r²SCAN predicts that an In atom (bonded to 6 O; 3.88 Å from the defect) at an O vacancy (charge +2; the missing O was bonded to 3 In; nearest metals In at 2.2 Å, In at 2.3 Å, In at 2.6 Å, Ga at 3.3 Å and Zn at 3.7 Å) in amorphous InGaZnO4 of low density (4.75 g/cm³) (remark: such values missed their lab check, which had only other elements; a learned potential made the glass; includes a lasting rearrangement of the glass) has a ¹¹⁵In nuclear quadrupole coupling constant (C_Q) of -227 MHz and a quadrupolar asymmetry parameter η_Q of 0.53.